First-principles data

Ba$_{3}$SrPt$_{4}$In$_{8}$ in Cm, monoclinic / DFT-r2SCAN (remark: doubtful: it includes the strain energy of another functional's geometry) / energy of mixing from BaPtIn2 and SrPtIn2 in the Cmcm structure: 5.181 meV/atom